Calculations on YSiB₃O₈ [No. 14] with DFT-r2SCAN yield a crystal density of 3.73 g cm⁻³, a signed distance to the hull of all other phases (positive above) of -4 meV atom⁻¹ and a cohesive energy per atom of 6.84 eV per atom. Calculations on LaCoGeH [No. 129] with DFT-r2SCAN yield a crystal density of 6.84 g cm⁻³, a signed distance to the hull of all other phases (positive above) of 22 meV atom⁻¹, a cohesive energy per atom of 4.37 eV per atom and a density of states at the Fermi level of 0.45 per eV per atom. With DFT-r2SCAN, we obtain for Li2Pt3Be [P-3m1] a crystal density of 12.68 g cm⁻³, a signed distance to the hull of all other phases (positive above) of 125 meV atom⁻¹, a cohesive energy per atom of 4.58 eV per atom and a density of states at the Fermi level of 0.36 per eV per atom. With DFT-PBEsol, we obtain for KBiO2 [C2/c] a crystal density of 6.20 g cm⁻³. With DFT-r2SCAN, we obtain for RbNaP3 [Fmmm] a crystal density of 2.46 g cm⁻³, a signed distance to the hull of all other phases (positive above) of 45 meV atom⁻¹ and a cohesive energy per atom of 2.88 eV per atom. Calculations on KW2O6 [Fd-3m] with DFT-r2SCAN yield a crystal density of 6.14 g cm⁻³, a signed distance to the hull of all other phases (positive above) of 89 meV atom⁻¹, a cohesive energy per atom of 6.05 eV per atom and a density of states at the Fermi level of 0.52 per eV per atom. With r²SCAN+rVV10, we obtain for Bi₂SnSe₄ [No. 160] a crystal density of 6.83 g cm⁻³, a signed distance to the hull of all other phases (positive above) of 39 meV atom⁻¹ and a cohesive energy per atom of 3.18 eV per atom. With DFT-PBE, we obtain for CaMgPb [P4/nmm] a crystal density of 5.21 g cm⁻³, a signed distance to the hull of all other phases (positive above) of 17 meV atom⁻¹, a cohesive energy per atom of 2.54 eV per atom and a density of states at the Fermi level of 0.20 per eV per atom. With r²SCAN+U, we obtain for orthorhombic calcium titanate [No. 62] a crystal density of 4.04 g cm⁻³ and a signed distance to the hull of all other phases (positive above) of -31 meV atom⁻¹. Experimentally, CaTiO3 (Pnma) has a density of 4 g/cm³. With r²SCAN+rVV10, we obtain for LiBaSb [No. 194] a crystal density of 4.66 g cm⁻³, a signed distance to the hull of all other phases (positive above) of -69 meV atom⁻¹ and a cohesive energy per atom of 3.36 eV per atom. With DFT-PBEsol, we obtain for NaSrAu₂ [No. 225] a crystal density of 8.70 g cm⁻³ and a density of states at the Fermi level of 0.31 per eV per atom. With r²SCAN+rVV10, we obtain for RbSnSb [No. 186] a crystal density of 4.73 g cm⁻³, a signed distance to the hull of all other phases (positive above) of -39 meV atom⁻¹ and a cohesive energy per atom of 2.79 eV per atom.